Computed values

Formula & Symmetry & Theory & Remark & Result \\
\hline
Ga4P2AsSb & P3m1 & PBEsol & - & Hill-averaged shear modulus G$_{H}$ 38.75 GPa; E$_{VRH}$ 97.80 GPa; C$_{11}$ 122.4 GPa; C$_{12}$ 48.25 GPa; C$_{13}$ 30.90 GPa; C$_{33}$ 151.7 GPa \\
trigonal Pb$_{2}$CoZnO$_{2}$Se$_{2}$ & P3m1 & SevenNet-0 (machine-learned potential) & not the ground state & Hill-averaged shear modulus G$_{H}$ 13.86 GPa; E$_{VRH}$ 37.82 GPa; C$_{11}$ 60.91 GPa; C$_{12}$ 32.17 GPa; C$_{13}$ 41.72 GPa; C$_{33}$ 69.86 GPa \\
hexagonal CaMg$_{6}$La & P$\bar{6}$m2 & PET-OMat-S (machine-learned potential) & - & Hill-averaged shear modulus G$_{H}$ 14.40 GPa; E$_{VRH}$ 37.58 GPa; C$_{11}$ 49.61 GPa; C$_{12}$ 28.96 GPa; C$_{13}$ 15.99 GPa; C$_{33}$ 67.84 GPa \\
monoclinic FrNa$_{2}$I$_{2}$Br & Cm & PBEsol & - & Hill-averaged shear modulus G$_{H}$ 7.05 GPa; E$_{VRH}$ 18.20 GPa; Poisson's ratio from the Hill-averaged bulk and shear moduli 0.290; polycrystalline longitudinal sound velocity 2.316 km s⁻¹; v$_{t}$ (polycrystal) 1.259 km s⁻¹ \\